First-principles data

formula, symmetry, functional, result
AgYSrSe2S, No. 63, r²SCAN, rms vibrational amplitude of Y in the a direction at 298 K 0.083 Å; u_rms(Y) along b at 298 K 0.100 Å; square root of the c-axis mean-square displacement (MSD) of Y at 298 K 0.089 Å; rms vibrational amplitude of Se in the a direction at 298 K 0.096 Å; u_rms(Se) along b at 298 K 0.094 Å; square root of the c-axis mean-square displacement (MSD) of Se at 298 K 0.102 Å
Ca2RuSbO6, P21/c, r²SCAN, rms vibrational amplitude of Ca in the a direction at 298 K 0.080 Å; u_rms(Ca) along b at 298 K 0.075 Å; square root of the c-axis mean-square displacement (MSD) of Ca at 298 K 0.084 Å; rms vibrational amplitude of Ru in the a direction at 298 K 0.055 Å; u_rms(Ru) along b at 298 K 0.052 Å; square root of the c-axis mean-square displacement (MSD) of Ru at 298 K 0.054 Å
ScYSrTe4, No. 10, r2SCAN+rVV10, rms vibrational amplitude of Sc in the a direction at 298 K 0.097 Å; u_rms(Sc) along b at 298 K 0.100 Å; square root of the c-axis mean-square displacement (MSD) of Sc at 298 K 0.108 Å; rms vibrational amplitude of Te in the a direction at 298 K 0.100 Å; u_rms(Te) along b at 298 K 0.101 Å; square root of the c-axis mean-square displacement (MSD) of Te at 298 K 0.106 Å
RuP3, No. 2, r²SCAN, rms vibrational amplitude of Ru in the a direction at 298 K 0.047 Å; u_rms(Ru) along b at 298 K 0.049 Å; square root of the c-axis mean-square displacement (MSD) of Ru at 298 K 0.048 Å; rms vibrational amplitude of P in the a direction at 298 K 0.059 Å; u_rms(P) along b at 298 K 0.058 Å; square root of the c-axis mean-square displacement (MSD) of P at 298 K 0.058 Å
Ni4La3Ge4, No. 71, r²SCAN, rms vibrational amplitude of La in the a direction at 298 K 0.086 Å; u_rms(La) along b at 298 K 0.089 Å; square root of the c-axis mean-square displacement (MSD) of La at 298 K 0.091 Å; rms vibrational amplitude of Ni in the a direction at 298 K 0.122 Å; u_rms(Ni) along b at 298 K 0.114 Å; square root of the c-axis mean-square displacement (MSD) of Ni at 298 K 0.091 Å
InBa3Se4Br, No. 140, r2SCAN+rVV10, square root of the c-axis mean-square displacement (MSD) of Br at 298 K 0.224 Å; 298 K rms displacement ⟨u_⊥c²⟩^(1/2) of bromine atoms 0.106 Å
Mg2GeSiN4, No. 31, r²SCAN, rms vibrational amplitude of Si in the a direction at 298 K 0.055 Å; u_rms(Si) along b at 298 K 0.054 Å; square root of the c-axis mean-square displacement (MSD) of Si at 298 K 0.054 Å; rms vibrational amplitude of N in the a direction at 298 K 0.064 Å; u_rms(N) along b at 298 K 0.061 Å; square root of the c-axis mean-square displacement (MSD) of N at 298 K 0.064 Å
PdZrF6, R-3, r²SCAN, square root of the c-axis mean-square displacement (MSD) of Pd at 298 K 0.092 Å; 298 K rms displacement ⟨u_⊥c²⟩^(1/2) of palladium atoms 0.107 Å; square root of the c-axis mean-square displacement (MSD) of Zr at 298 K 0.090 Å; 298 K rms displacement ⟨u_⊥c²⟩^(1/2) of zirconium atoms 0.107 Å; square root of the c-axis mean-square displacement (MSD) of F at 298 K 0.144 Å; 298 K rms displacement ⟨u_⊥c²⟩^(1/2) of fluorine atoms 0.146 Å
MoY2O6, No. 142, r²SCAN, square root of the c-axis mean-square displacement (MSD) of Y at 298 K 0.071 Å; 298 K rms displacement ⟨u_⊥c²⟩^(1/2) of yttrium atoms 0.069 Å; square root of the c-axis mean-square displacement (MSD) of Mo at 298 K 0.061 Å; 298 K rms displacement ⟨u_⊥c²⟩^(1/2) of molybdenum atoms 0.099 Å; square root of the c-axis mean-square displacement (MSD) of O at 298 K 0.095 Å; 298 K rms displacement ⟨u_⊥c²⟩^(1/2) of oxygen atoms 0.098 Å
WSn2O5, No. 14, r2SCAN+rVV10, rms vibrational amplitude of Sn in the a direction at 298 K 0.107 Å; u_rms(Sn) along b at 298 K 0.116 Å; square root of the c-axis mean-square displacement (MSD) of Sn at 298 K 0.108 Å; rms vibrational amplitude of W in the a direction at 298 K 0.084 Å; u_rms(W) along b at 298 K 0.098 Å; square root of the c-axis mean-square displacement (MSD) of W at 298 K 0.082 Å
ScFeBa2O5, No. 11, r2SCAN+U, rms vibrational amplitude of Ba in the a direction at 298 K 0.088 Å; u_rms(Ba) along b at 298 K 0.090 Å; square root of the c-axis mean-square displacement (MSD) of Ba at 298 K 0.085 Å; rms vibrational amplitude of Fe in the a direction at 298 K 0.070 Å; u_rms(Fe) along b at 298 K 0.064 Å; square root of the c-axis mean-square displacement (MSD) of Fe at 298 K 0.066 Å
nickel(II) antimonate, No. 136, r2SCAN+U, square root of the c-axis mean-square displacement (MSD) of Ni at 298 K 0.054 Å; 298 K rms displacement ⟨u_⊥c²⟩^(1/2) of nickel atoms 0.064 Å; square root of the c-axis mean-square displacement (MSD) of Sb at 298 K 0.046 Å; 298 K rms displacement ⟨u_⊥c²⟩^(1/2) of antimony atoms 0.052 Å; square root of the c-axis mean-square displacement (MSD) of O at 298 K 0.061 Å; 298 K rms displacement ⟨u_⊥c²⟩^(1/2) of oxygen atoms 0.077 Å
Lu2CoS2O14Te2, No. 2, r2SCAN+U, rms vibrational amplitude of Te in the a direction at 298 K 0.076 Å; u_rms(Te) along b at 298 K 0.096 Å; square root of the c-axis mean-square displacement (MSD) of Te at 298 K 0.086 Å; rms vibrational amplitude of S in the a direction at 298 K 0.084 Å; u_rms(S) along b at 298 K 0.087 Å; square root of the c-axis mean-square displacement (MSD) of S at 298 K 0.084 Å
lithium silicofluoride, No. 150, r²SCAN, square root of the c-axis mean-square displacement (MSD) of Li at 298 K 0.130 Å; 298 K rms displacement ⟨u_⊥c²⟩^(1/2) of lithium atoms 0.125 Å; square root of the c-axis mean-square displacement (MSD) of Si at 298 K 0.087 Å; 298 K rms displacement ⟨u_⊥c²⟩^(1/2) of silicon atoms 0.080 Å; square root of the c-axis mean-square displacement (MSD) of F at 298 K 0.108 Å; 298 K rms displacement ⟨u_⊥c²⟩^(1/2) of fluorine atoms 0.103 Å
Y2SiO4S, No. 57, r²SCAN, rms vibrational amplitude of Y in the a direction at 298 K 0.069 Å; u_rms(Y) along b at 298 K 0.065 Å; square root of the c-axis mean-square displacement (MSD) of Y at 298 K 0.074 Å; rms vibrational amplitude of Si in the a direction at 298 K 0.058 Å; u_rms(Si) along b at 298 K 0.061 Å; square root of the c-axis mean-square displacement (MSD) of Si at 298 K 0.060 Å
rubidium triiodide, No. 62, r2SCAN+rVV10, rms vibrational amplitude of Rb in the a direction at 298 K 0.203 Å; u_rms(Rb) along b at 298 K 0.199 Å; square root of the c-axis mean-square displacement (MSD) of Rb at 298 K 0.223 Å; rms vibrational amplitude of I in the a direction at 298 K 0.182 Å; u_rms(I) along b at 298 K 0.188 Å; square root of the c-axis mean-square displacement (MSD) of I at 298 K 0.188 Å
AlIn4CuSe8, No. 111, r2SCAN+rVV10, square root of the c-axis mean-square displacement (MSD) of Cu at 298 K 0.149 Å; 298 K rms displacement ⟨u_⊥c²⟩^(1/2) of copper atoms 0.164 Å; square root of the c-axis mean-square displacement (MSD) of In at 298 K 0.121 Å; 298 K rms displacement ⟨u_⊥c²⟩^(1/2) of indium atoms 0.113 Å; square root of the c-axis mean-square displacement (MSD) of Al at 298 K 0.102 Å; 298 K rms displacement ⟨u_⊥c²⟩^(1/2) of aluminum atoms 0.116 Å
aluminium monoxycarbide, No. 166, r²SCAN, square root of the c-axis mean-square displacement (MSD) of Al at 298 K 0.061 Å; 298 K rms displacement ⟨u_⊥c²⟩^(1/2) of aluminum atoms 0.060 Å; square root of the c-axis mean-square displacement (MSD) of C at 298 K 0.067 Å; 298 K rms displacement ⟨u_⊥c²⟩^(1/2) of carbon atoms 0.056 Å; square root of the c-axis mean-square displacement (MSD) of O at 298 K 0.057 Å; 298 K rms displacement ⟨u_⊥c²⟩^(1/2) of oxygen atoms 0.070 Å
PtMgSr2O6, No. 148, r²SCAN, square root of the c-axis mean-square displacement (MSD) of O at 298 K 0.108 Å; 298 K rms displacement ⟨u_⊥c²⟩^(1/2) of oxygen atoms 0.100 Å
potassium hydrogen phosphoramidate, No. 14, r²SCAN, rms vibrational amplitude of K in the a direction at 298 K 0.133 Å; u_rms(K) along b at 298 K 0.123 Å; square root of the c-axis mean-square displacement (MSD) of K at 298 K 0.137 Å; rms vibrational amplitude of P in the a direction at 298 K 0.099 Å; u_rms(P) along b at 298 K 0.115 Å; square root of the c-axis mean-square displacement (MSD) of P at 298 K 0.104 Å
TiAlCa2Si2O9F, No. 1, r²SCAN, rms vibrational amplitude of Ca in the a direction at 298 K 0.083 Å; u_rms(Ca) along b at 298 K 0.077 Å; square root of the c-axis mean-square displacement (MSD) of Ca at 298 K 0.146 Å; rms vibrational amplitude of Al in the a direction at 298 K 0.064 Å; u_rms(Al) along b at 298 K 0.062 Å; square root of the c-axis mean-square displacement (MSD) of Al at 298 K 0.060 Å
MoHfSr2O6, No. 14, r2SCAN+U, rms vibrational amplitude of Sr in the a direction at 298 K 0.082 Å; u_rms(Sr) along b at 298 K 0.088 Å; square root of the c-axis mean-square displacement (MSD) of Sr at 298 K 0.083 Å; rms vibrational amplitude of Hf in the a direction at 298 K 0.055 Å; u_rms(Hf) along b at 298 K 0.054 Å; square root of the c-axis mean-square displacement (MSD) of Hf at 298 K 0.054 Å
RhSbSe4, C2/m, r2SCAN+rVV10, rms vibrational amplitude of Rh in the a direction at 298 K 0.087 Å; u_rms(Rh) along b at 298 K 0.066 Å; square root of the c-axis mean-square displacement (MSD) of Rh at 298 K 0.066 Å; rms vibrational amplitude of Sb in the a direction at 298 K 0.109 Å; u_rms(Sb) along b at 298 K 0.075 Å; square root of the c-axis mean-square displacement (MSD) of Sb at 298 K 0.074 Å
Ti2ZnMgO6, No. 146, r²SCAN, square root of the c-axis mean-square displacement (MSD) of O at 298 K 0.076 Å; 298 K rms displacement ⟨u_⊥c²⟩^(1/2) of oxygen atoms 0.070 Å
MnRb2Se2, No. 72, r2SCAN+rVV10, rms vibrational amplitude of Se in the a direction at 298 K 0.157 Å; u_rms(Se) along b at 298 K 0.146 Å; square root of the c-axis mean-square displacement (MSD) of Se at 298 K 0.128 Å
wurtzite-stannite MnCu2SiS4, -, r²SCAN, rms vibrational amplitude of Si in the a direction at 298 K 0.087 Å; u_rms(Si) along b at 298 K 0.087 Å; square root of the c-axis mean-square displacement (MSD) of Si at 298 K 0.085 Å; rms vibrational amplitude of S in the a direction at 298 K 0.096 Å; u_rms(S) along b at 298 K 0.096 Å; square root of the c-axis mean-square displacement (MSD) of S at 298 K 0.093 Å
VBaSi2O7, No. 63, r2SCAN+U, rms vibrational amplitude of Ba in the a direction at 298 K 0.075 Å; u_rms(Ba) along b at 298 K 0.089 Å; square root of the c-axis mean-square displacement (MSD) of Ba at 298 K 0.072 Å; rms vibrational amplitude of V in the a direction at 298 K 0.061 Å; u_rms(V) along b at 298 K 0.081 Å; square root of the c-axis mean-square displacement (MSD) of V at 298 K 0.063 Å
In2MoSbO8, Cmmm, r2SCAN+U, rms vibrational amplitude of Sb in the a direction at 298 K 0.051 Å; u_rms(Sb) along b at 298 K 0.062 Å; square root of the c-axis mean-square displacement (MSD) of Sb at 298 K 0.052 Å; rms vibrational amplitude of O in the a direction at 298 K 0.076 Å; u_rms(O) along b at 298 K 0.088 Å; square root of the c-axis mean-square displacement (MSD) of O at 298 K 0.066 Å
KBC4N4, No. 88, r²SCAN, square root of the c-axis mean-square displacement (MSD) of K at 298 K 0.177 Å; 298 K rms displacement ⟨u_⊥c²⟩^(1/2) of potassium atoms 0.188 Å; square root of the c-axis mean-square displacement (MSD) of B at 298 K 0.159 Å; 298 K rms displacement ⟨u_⊥c²⟩^(1/2) of boron atoms 0.157 Å; square root of the c-axis mean-square displacement (MSD) of C at 298 K 0.172 Å; 298 K rms displacement ⟨u_⊥c²⟩^(1/2) of carbon atoms 0.168 Å
AlGaTe2, No. 187, r2SCAN+rVV10, square root of the c-axis mean-square displacement (MSD) of Ga at 298 K 0.132 Å; 298 K rms displacement ⟨u_⊥c²⟩^(1/2) of gallium atoms 0.125 Å; square root of the c-axis mean-square displacement (MSD) of Al at 298 K 0.131 Å; 298 K rms displacement ⟨u_⊥c²⟩^(1/2) of aluminum atoms 0.129 Å; square root of the c-axis mean-square displacement (MSD) of Te at 298 K 0.142 Å; 298 K rms displacement ⟨u_⊥c²⟩^(1/2) of tellurium atoms 0.115 Å
DySCl, No. 14, r²SCAN, rms vibrational amplitude of Dy in the a direction at 298 K 0.088 Å; u_rms(Dy) along b at 298 K 0.083 Å; square root of the c-axis mean-square displacement (MSD) of Dy at 298 K 0.087 Å; rms vibrational amplitude of S in the a direction at 298 K 0.102 Å; u_rms(S) along b at 298 K 0.085 Å; square root of the c-axis mean-square displacement (MSD) of S at 298 K 0.086 Å
ScYO2S, No. 99, r²SCAN, square root of the c-axis mean-square displacement (MSD) of S at 298 K 0.080 Å; 298 K rms displacement ⟨u_⊥c²⟩^(1/2) of sulfur atoms 0.104 Å